Computed values

According to r2SCAN, intermetallic Ni₂CuAl₄ (No. 160) has a formation energy from the elements of -0.18 eV per atom. At the GAM level, Ca3MgAg2 (P4/mmm) (remark: doubtful: it includes the strain energy of another functional's geometry) shows a formation energy from the elements of -0.08 eV per atom. According to MS-B86bl, Ce3UB3C5 (Pmm2) (remark: doubtful: it includes the strain energy of another functional's geometry) has a formation energy from the elements of -0.31 eV per atom. According to PET-OMAD-S (machine-learned potential), LaPdSn2 (Cmcm) has a formation energy from the elements of -0.83 eV per atom. At the PBEsol level, intermetallic Ti₃Zn₂Ga (No. 65) shows a formation energy from the elements of -0.34 eV per atom. According to r²SCAN+SOC, Cu4Sn3Bi (Pmm2) (remark: doubtful: it includes the strain energy of another functional's geometry) has a formation energy from the elements of 0.07 eV per atom. At the WC level, TiSiGe (Fdd2) (remark: doubtful: it includes the strain energy of another functional's geometry) shows a formation energy from the elements of -0.54 eV per atom. According to PBEsol, calcium aluminum silicide (CaAlSi) (No. 109) has a formation energy from the elements of -0.40 eV per atom.